First-principles data

## Co3 W1 (P-6m2), (10-10) surface, terminated by 2 Co, with WCo beneath
r2SCAN results
work function: 5.04 eV

## F2 La2 Ni1 O3 (Cccm), (110) surface, terminated by a half-occupied layer of Ni, with F beneath
r²SCAN+U results
specific surface energy: 1.13 J/m²